Relaxed structures from a DFT study of interstitial O near the interface of amorphous HfO2 on amorphous In3GaZn2O8

They can include metastable forms and reference structures, such as a clean host or a free molecule. Learned potentials proposed many of the starting structures, and made any amorphous part.

A periodic cell (Ga10Hf40In30O161Zn20, charge -2), relaxed in HSE06:
261
Lattice="11 0 0 0 11 0 0 0 26.6804" pbc="T T T"
O 5.248 3.307 0.01
In 1.881 9.184 0.194
O 4.347 5.765 0.325
O 4.227 0.107 0.544
O 3.642 8.292 0.718
Ga 0.79 4.058 0.771
In 9.594 1.778 0.956
O 10.482 5.443 0.953
Zn 4.877 1.792 1.131
O 0.517 7.777 1.12
O 6.843 9.813 1.351
O 7.009 5.39 1.456
Zn 6.911 7.549 1.508
O 8.888 7.498 1.63
O 0.921 10.341 1.604
In 10.058 9.334 1.814
O 1.926 5.053 1.938
O 0.472 2.63 1.991
Zn 5.734 4.111 2.125
In 3.739 6.556 2.088
In 4.812 9.664 2.071
O 9.355 0.209 2.411
In 8.845 5.362 2.396
Ga 0.766 6.445 2.422
In 1.734 0.954 2.529
O 3.364 2.193 2.514
O 6.005 2.284 2.717
O 9.014 3.255 2.696
O 5.404 7.681 2.877
Zn 7.502 10.746 2.919
O 3.132 10.399 3.189
Zn 2.912 3.894 3.31
O 2.216 7.231 3.308
O 4.551 5.035 3.401
O 10.494 5.983 3.657
Zn 7.592 2.461 3.805
O 5.754 10.659 3.827
Zn 4.539 1.212 3.866
O 10.813 9.039 3.878
In 10.827 3.342 4
In 1.88 9.066 4.049
O 8.26 9.265 4.219
O 0.547 1.242 4.329
O 7.888 5.879 4.336
In 9.302 7.52 4.619
In 9.888 10.831 4.623
In 5.607 6.422 4.722
O 8.164 0.891 4.81
O 1.722 3.894 4.828
O 3.426 1.342 5.44
In 6.602 9.662 5.521
O 7.039 3.124 5.568
O 9.743 3.789 5.666
Ga 7.988 4.71 5.865
O 3.727 6.773 5.89
O 6.514 7.727 6.034
O 1.923 9.048 6.08
In 1.488 1.316 6.252
In 2.49 5.136 6.312
O 6.156 5.261 6.418
O 4.672 9.708 6.549
O 10.718 0.012 6.583
O 9.863 7.967 6.551
In 7.653 1.488 6.763
Ga 3.463 8.34 6.808
Ga 4.189 0.443 6.858
Zn 5.459 3.508 6.927
Zn 0.3 9.145 7.099
O 7.558 10.451 7.197
O 5.584 1.514 7.313
O 3.696 4.054 7.534
O 8.706 5.354 7.479
O 0.951 5.544 7.571
In 10.462 4.026 7.69
Zn 6.184 6.696 7.706
O 2.671 0.455 7.883
O 0.772 2.346 7.926
Ga 9.059 7.095 7.92
O 9.007 2.291 8.089
In 10.27 0.569 8.59
O 3.022 8.089 8.611
O 7.535 7.738 8.758
O 6.23 3.637 8.94
O 0.561 9.751 8.958
Zn 1.367 6.663 9.108
In 7.054 9.893 9.129
O 10.311 7.033 9.271
Zn 5.477 1.512 9.352
Zn 2.075 2.09 9.377
In 4.369 4.455 9.492
O 5.359 6.402 9.531
In 2.685 10.028 9.474
O 4.896 10.525 9.608
O 7.277 1.022 9.816
In 8.031 3.34 9.774
O 10.009 4.25 9.811
O 9.117 10.04 9.781
O 3.933 2.474 9.929
O 2.76 5.662 10.242
Ga 10.511 8.774 10.306
O 10.439 1.251 10.523
In 3.859 7.379 10.605
O 2.271 0.549 10.778
Ga 9.776 5.927 10.792
In 7.007 7.082 10.83
O 1.149 7.785 10.816
O 7.973 5.284 11.143
O 6.505 9.066 11.076
O 1.618 3.054 11.179
In 8.602 0.578 11.323
O 9.115 7.671 11.35
O 3.463 9.145 11.523
Ga 5.083 10.178 11.533
In 10.611 3.07 11.637
O 8.505 2.714 11.782
Zn 0.737 0.382 11.87
In 3.546 1.956 11.943
In 2.054 4.862 12.085
O 10.819 9.681 12.118
O 4.011 4.055 12.176
O 10.853 5.249 12.175
O 5.392 0.903 12.278
O 5.284 6.774 12.367
In 1.347 8.306 12.804
Zn 8.087 4.276 12.902
O 8.032 10.64 13.031
In 9.116 8.764 13.119
O 10.788 1.504 13.172
Ga 4.993 5.151 13.21
O 2.254 6.471 13.456
O 2.602 1.006 13.572
O 5.165 9.84 13.63
O 6.419 4.172 13.768
O 1.212 3.896 13.936
O 10.67 7.545 13.935
Zn 5.809 8.013 13.869
O 7.67 7.72 14.087
Hf 6.349 0.386 14.191
Zn 3.368 10.371 14.341
O 9.266 4.635 14.404
Hf 0.084 5.634 14.385
Zn 9.8 0.719 14.741
Hf 1.191 2.04 14.684
O 2.25 8.771 14.686
O 4.362 5.335 14.973
O 5.247 1.939 15.077
O 8.074 0.441 15.389
Hf 3.122 6.966 15.378
O 0.494 10.94 15.399
Zn 8.321 6.723 15.544
O 4.899 7.974 15.633
O 10.446 2.426 15.688
Hf 5.852 3.912 15.731
O 1.538 5.825 15.944
O 5.838 10.745 16.144
O 2.477 2.398 16.22
O 10.051 5.976 16.258
O 3.121 10.746 16.294
O 7.521 2.822 16.356
Hf 9.287 3.897 16.406
O 6.992 5.448 16.372
Hf 1.39 9.736 16.67
Hf 4.362 1.234 16.82
O 7.666 7.939 17.058
Hf 5.824 8.92 17.162
Hf 7.814 0.936 17.31
O 4.705 3.401 17.313
O 2.505 7.838 17.288
O 10.814 8.303 17.4
O 0.142 4.109 17.61
Hf 0.657 6.433 17.69
O 9.494 10.682 17.673
Hf 2.019 3.326 17.906
O 8.652 4.653 18.203
O 5.964 1.27 18.283
O 9.256 2.069 18.253
Hf 7.101 6.017 18.337
O 5.323 7.37 18.394
Hf 9.052 8.808 18.355
O 4.53 9.876 18.512
O 7.242 10.03 18.502
O 1.315 10.675 18.468
O 3.385 1.905 18.667
O 2.212 5.17 18.739
O 0.915 2.134 19.12
Hf 10.515 0.558 19.226
O 6.004 4.796 19.319
Hf 5.268 2.98 19.423
Hf 10.057 3.673 19.422
Hf 3.648 8.14 19.373
O 10.701 5.883 19.507
O 8.366 7.175 19.488
O 1.53 7.707 19.745
O 10.036 9.475 20.027
Hf 5.945 10.684 20.032
Hf 2.534 0.669 20.08
O 6.854 2.395 20.478
Hf 1.563 5.778 20.649
O 4.548 1.021 20.699
O 9.844 1.929 20.692
O 8.726 4.482 20.729
O 3.669 6.58 20.68
O 2.758 9.699 20.728
O 5.128 9.013 20.873
O 0.68 0.177 20.979
O 0.494 4.014 21.007
O 4.355 3.658 21.149
Hf 9.337 6.324 21.141
Hf 0.764 9.069 21.209
O 7.37 10.61 21.392
O 2.33 1.925 21.703
O 0.152 6.957 21.89
Hf 7.505 3.434 21.981
Hf 0.329 2.163 22.052
O 8.117 7.623 22.075
Hf 4.443 5.456 22.228
O 6.462 5.16 22.363
O 2.307 5.578 22.523
Hf 3.994 9.06 22.582
Hf 4.182 2.129 22.651
Hf 8.369 9.54 22.652
O 2.058 8.486 22.809
O 10.381 9.402 22.838
O 4.193 -0.001 23.066
O 8.891 5.387 23.063
O 6.217 2.267 23.238
O 4.994 7.298 23.208
O 8.912 2.617 23.262
O 0.459 0.804 23.613
O 4.099 4.012 23.642
O 0.437 3.312 23.783
Hf 7.278 6.597 23.76
Hf 1.39 6.804 23.836
O 7.407 8.658 24.202
O 8.708 10.884 24.261
Hf 9.703 4.217 24.548
O 3.257 1.865 24.605
Hf 7.583 1.628 24.677
O 3.963 9.068 24.748
Hf 10.758 10.258 24.748
O 10.985 5.845 24.931
O 5.804 5.703 24.974
O 2.901 6.252 25.002
O 6.101 0.149 25.102
Hf 4.011 0.04 25.176
Hf 1.125 1.953 25.192
O 0.582 8.333 25.229
O 8.003 3.478 25.443
O 8.471 6.22 25.462
O 1.932 10.744 25.462
Hf 3.86 4.297 25.62
Hf 4.627 7.329 25.598
Hf 7.405 9.85 26.033
O 10.766 0.739 26.143
O 10.58 3.204 26.209
O 2.151 3.49 26.295
Zn 6.884 4.767 26.313
Hf 10.083 7.094 26.342
O 9.417 9.193 26.293
O 6.294 8.094 26.38
O 7.978 0.955 26.584

A periodic cell (Ga10Hf40In30O161Zn20, charge -2), relaxed in HSE06:
261
Lattice="11 0 0 0 11 0 0 0 26.6804" pbc="T T T"
In 1.859 9.193 0.203
O 4.34 5.727 0.321
O 4.219 0.171 0.559
O 3.628 8.29 0.713
Ga 0.795 4.092 0.78
In 9.594 1.806 0.935
O 10.486 5.46 0.951
Zn 4.909 1.881 1.128
O 0.5 7.801 1.155
O 6.811 9.83 1.3
O 6.998 5.358 1.441
Zn 6.896 7.526 1.467
O 8.865 7.497 1.575
O 0.908 10.37 1.596
In 10.043 9.326 1.9
O 0.504 2.66 2
O 1.906 5.095 1.973
In 4.808 9.675 2.031
In 3.74 6.548 2.083
O 9.371 0.274 2.395
Zn 5.886 4.183 2.441
In 8.867 5.352 2.35
In 1.758 0.972 2.492
O 3.396 2.222 2.529
Ga 0.752 6.498 2.49
O 6.052 2.309 2.73
O 9.034 3.238 2.704
Zn 7.51 10.798 2.801
O 5.406 7.692 2.854
O 3.161 10.428 3.185
Zn 2.912 3.918 3.306
O 2.242 7.251 3.334
O 4.539 5.077 3.48
O 10.42 6.08 3.676
Zn 4.534 1.186 3.849
Zn 7.652 2.404 3.84
O 5.796 10.683 3.788
O 10.885 9.097 3.915
In 10.854 3.339 3.999
O 8.364 9.342 3.996
In 1.925 9.091 4.076
O 7.818 5.681 4.22
O 0.601 1.269 4.334
In 9.938 10.864 4.59
In 9.05 7.507 4.675
O 1.737 3.929 4.837
In 5.65 6.51 4.754
O 8.178 0.853 4.888
In 6.723 9.697 5.427
O 3.483 1.311 5.467
O 7.005 3.079 5.596
O 9.741 3.759 5.661
O 7.045 7.724 5.694
Ga 7.986 4.661 5.81
O 3.785 6.81 5.891
O 2.006 9.1 6.115
In 1.537 1.284 6.263
In 2.523 5.171 6.304
O 6.16 5.292 6.376
O 9.88 7.981 6.533
O 4.803 9.642 6.537
O 10.755 0.015 6.576
In 7.641 1.467 6.821
Ga 3.521 8.341 6.848
Ga 4.251 0.374 6.855
Zn 5.423 3.499 6.872
Zn 0.326 9.138 7.05
O 7.553 10.418 7.211
O 5.579 1.52 7.384
O 8.679 5.368 7.432
O 0.953 5.531 7.548
O 3.71 4.082 7.553
In 10.465 4.01 7.677
O 2.736 0.406 7.896
O 0.806 2.329 7.928
Ga 9.057 7.118 7.885
O 9.031 2.29 8.082
Zn 6.471 6.008 8.098
In 10.281 0.556 8.571
O 3.036 8.066 8.628
O 6.328 3.982 8.828
O 7.493 7.607 8.77
O 0.539 9.738 8.945
Zn 1.339 6.639 9.097
In 7.033 9.748 9.092
O 10.299 7.025 9.261
Zn 5.416 1.333 9.387
Zn 2.098 2.066 9.377
In 4.343 4.427 9.544
In 2.651 9.982 9.49
O 4.931 10.415 9.61
O 5.336 6.344 9.73
O 7.267 1.134 9.786
In 7.998 3.29 9.773
O 9.977 4.239 9.791
O 9.071 10.027 9.75
O 3.991 2.443 9.933
O 2.702 5.629 10.235
Ga 10.495 8.764 10.294
O 10.419 1.224 10.511
In 3.785 7.349 10.647
O 2.282 0.535 10.767
Ga 9.75 5.911 10.781
O 1.177 7.809 10.793
In 6.981 7.069 10.972
O 6.564 9.077 11.117
O 1.624 3.025 11.165
O 7.969 5.275 11.18
In 8.56 0.558 11.288
O 9.123 7.666 11.35
O 3.463 9.14 11.542
In 10.601 3.052 11.612
Ga 5.097 10.129 11.572
O 8.499 2.695 11.784
Zn 0.732 0.379 11.857
In 3.55 1.942 11.957
O 4.014 4.057 12.146
In 2.033 4.835 12.093
O 10.812 9.676 12.092
O 10.845 5.232 12.155
O 5.395 0.882 12.255
O 5.257 6.796 12.445
In 1.332 8.302 12.799
Zn 8.078 4.246 12.916
O 8.049 10.658 13.036
In 9.114 8.773 13.116
O 10.794 1.504 13.158
Ga 4.971 5.146 13.225
O 2.243 6.464 13.438
O 2.601 0.998 13.571
O 5.171 9.839 13.639
O 6.399 4.159 13.768
O 1.205 3.886 13.929
O 10.661 7.54 13.922
Zn 5.805 8.012 13.936
O 7.671 7.704 14.064
Hf 6.347 0.397 14.207
Zn 3.364 10.364 14.348
O 9.263 4.618 14.401
Hf 0.07 5.627 14.376
Zn 9.783 0.717 14.718
Hf 1.179 2.027 14.688
O 2.244 8.768 14.667
O 4.337 5.326 14.98
O 5.233 1.938 15.072
O 8.064 0.444 15.394
Hf 3.102 6.968 15.375
O 0.479 10.931 15.383
Zn 8.313 6.734 15.55
O 10.436 2.416 15.681
Hf 5.841 3.917 15.74
O 4.875 7.975 15.662
O 1.52 5.822 15.929
O 5.823 10.748 16.141
O 2.464 2.398 16.218
O 10.04 5.979 16.243
O 3.104 10.747 16.292
O 7.51 2.828 16.352
Hf 9.283 3.894 16.405
O 6.97 5.464 16.364
Hf 1.37 9.738 16.677
Hf 4.346 1.235 16.825
O 7.655 7.952 17.052
Hf 5.812 8.932 17.181
Hf 7.805 0.946 17.317
O 4.687 3.4 17.308
O 2.468 7.842 17.266
O 10.793 8.31 17.398
O 0.131 4.114 17.6
Hf 0.644 6.439 17.681
O 9.48 10.695 17.678
Hf 2.01 3.334 17.903
O 9.244 2.086 18.248
O 8.643 4.669 18.189
O 5.953 1.277 18.281
Hf 7.092 6.027 18.335
O 5.315 7.388 18.41
Hf 9.039 8.819 18.363
O 4.515 9.895 18.514
O 7.228 10.039 18.506
O 1.297 10.686 18.463
O 3.371 1.907 18.662
O 2.195 5.181 18.728
O 0.902 2.146 19.116
Hf 10.501 0.573 19.231
O 5.991 4.804 19.301
Hf 5.258 2.99 19.426
Hf 10.046 3.691 19.423
Hf 3.642 8.162 19.401
O 10.689 5.9 19.496
O 8.351 7.187 19.487
O 1.528 7.727 19.747
O 10.023 9.488 20.029
Hf 5.931 10.7 20.039
Hf 2.516 0.685 20.085
O 6.843 2.409 20.476
Hf 1.551 5.794 20.644
O 4.532 1.035 20.699
O 9.83 1.95 20.69
O 8.704 4.499 20.712
O 3.661 6.582 20.667
O 2.742 9.721 20.734
O 5.106 9.029 20.881
O 0.662 0.192 20.978
O 0.476 4.034 21.003
O 4.338 3.674 21.134
Hf 9.324 6.336 21.145
Hf 0.751 9.084 21.218
O 7.361 10.622 21.386
O 2.31 1.946 21.696
O 0.14 6.977 21.881
Hf 7.498 3.451 21.985
Hf 0.311 2.181 22.06
O 8.114 7.635 22.078
Hf 4.435 5.474 22.223
O 6.452 5.178 22.358
O 2.293 5.606 22.516
Hf 4.166 2.145 22.646
Hf 3.979 9.085 22.608
Hf 8.361 9.556 22.652
O 2.045 8.51 22.817
O 10.372 9.415 22.844
O 8.88 5.388 23.05
O 4.176 0.025 23.073
O 6.198 2.291 23.229
O 4.964 7.313 23.215
O 8.892 2.635 23.272
O 0.444 0.82 23.611
O 4.065 4.029 23.613
O 0.42 3.335 23.784
Hf 7.275 6.605 23.776
Hf 1.374 6.82 23.84
O 7.389 8.673 24.189
O 8.687 10.903 24.259
O 3.223 1.889 24.588
Hf 9.685 4.25 24.564
Hf 7.553 1.655 24.689
O 3.97 9.095 24.763
Hf 10.744 10.274 24.76
O 10.983 5.861 24.939
O 5.795 5.705 24.965
O 2.883 6.271 24.999
O 6.087 0.158 25.094
Hf 3.999 0.075 25.193
Hf 1.108 1.976 25.188
O 0.576 8.349 25.241
O 8.485 6.248 25.437
O 8.001 3.5 25.458
O 1.923 10.759 25.469
Hf 3.841 4.279 25.59
Hf 4.609 7.326 25.59
Hf 7.401 9.858 26.006
O 10.754 0.764 26.133
O 10.578 3.228 26.218
O 2.144 3.495 26.315
Zn 6.752 4.664 26.337
O 9.412 9.22 26.289
Hf 10.07 7.127 26.352
O 6.286 8.088 26.356
O 5.258 3.194 26.465
O 7.963 0.974 26.584
